DFT results

When Sc3HfSn2C2 (space group P3m1) is calculated with SevenNet-l3i5 (machine-learned potential) (remark: without LO-TO splitting), the maximum zone-center phonon frequency (no LO-TO splitting) is 479 1/cm.
We ran PET-OMat-S+D3(BJ) (machine-learned potential) on MgCdSTe (space group P3m1) (-0.5% uniaxial strain along [0001]) (remark: without LO-TO splitting) and found that its maximum zone-center phonon frequency (no LO-TO splitting) is 352 1/cm.
We ran r²SCAN on In4AlP4As (space group Imm2) (+3% biaxial strain in the (010) plane, other dimensions held) (remark: without LO-TO splitting) and found that its maximum zone-center phonon frequency (no LO-TO splitting) is 373 1/cm.
When ScIrGa2 (space group Cmcm) (-3% uniaxial strain along [010]) is calculated with PET-OMat-S (machine-learned potential) (remark: without LO-TO splitting), the maximum zone-center phonon frequency (no LO-TO splitting) is 236 1/cm.